Calculated properties

RuCl2(CO)3(ads) → RuCl(CO)3(ads) + Cl(ads) on Ru(0001) at a Zn precoverage of 15.7 nm⁻², 1.02 nm² cell by rev-vdW-DF2 (remark: this method missed its lab check on clean surfaces' barriers; it may split as it lands) → forward activation barrier from the adsorbed reactant 0.09 eV